| Compound | Space group | Case | Method | Remark | Result |
|---|---|---|---|---|---|
| GeSi5N8 | Pm | - | revPBE | doubtful: it includes the strain energy of another functional's geometry | enthalpy of formation -0.67 eV per atom |
| TiMg2GeO6 | R3, No. 146 | under biaxial strain of +0.5% in the (0001) plane | BLYP | - | hole effective mass (harmonic mean over directions) 1.758 m₀ |
| M-type LuTaO4 | C2/c | - | SCAN | - | calculated minimum direct band gap 4.509 eV |
| W2SSe3 | P-6m2 | - | GFN1-xTB (tight binding) | - | calculated energy gap 0.74 eV |